Simulation summary

Compound	Space group	Theory	Formation energy [eV/atom]	lab value
CuNiO2	R-3m, No. 166	DFT-r2SCAN	-0.9	-
LiAlTe2	P-4m2, No. 115	r2SCAN+rVV10	-0.8	-
W2Co3Si Laves phase	-	DFT-PBEsol	-0.4	-
Ca3WO6	R3, No. 146	r2SCAN+U	-3.0	Ca3WO6 (P21/c): formation enthalpy -2930.5 kJ/mol (298 K)
AcNb3O9	P212121	DFT-r2SCAN	-3.1	-
Ti3Ni2Zn	Fd-3m, No. 227	DFT-r2SCAN	-0.3	-
ScHf3N4	Cmmm, No. 65	DFT-r2SCAN	-2.0	-
Na2CdO2	C2/c	DFT-r2SCAN	-1.3	-
NbRh4Ga3	Pmmm, No. 47	DFT-r2SCAN	-0.6	-
Ba3Ti14N21	R3, No. 146	DFT-r2SCAN	-1.6	-
Ca3AsN	Cmcm, No. 63	DFT-r2SCAN	-1.1	-
LiInOF2	Pnma	r2SCAN+rVV10	-2.6	-
BaPtAl	R-3m, No. 166	r2SCAN+rVV10	-0.7	-
Ba6IrGa2	P-62m, No. 189	DFT-r2SCAN	-0.2	-
NaBi3O8	Cmmm, No. 65	r2SCAN+rVV10	-1.0	-
Os3Se8	R-3, No. 148	DFT-r2SCAN	-0.2	-
Mg2SnSiAs4	I-4, No. 82	r2SCAN+rVV10	-0.4	-
EuSc22HfTe12Se24	Pmm2	r2SCAN+rVV10	-1.7	-
CoPd7	I4/mmm, No. 139	DFT-r2SCAN	0.0	-
ThOs2P2	P4/nmm, No. 129	r2SCAN+rVV10	-0.9	-
ReB3	P-6m2	DFT-PBEsol	-0.3	-
AgZn7Ta16O48	C2/m, No. 12	r2SCANh	-2.8	-
chalcopyrite GaAlAs2	I-42d	HSE06+D3	-0.5	-
Ru4Si3	Pnma, No. 62	DFT-r2SCAN	-0.6	-